First-principles data

- ordered CdS₀.₂Se₀.₈ in No. 82: DFT-r2SCAN volume 28 A^3/atom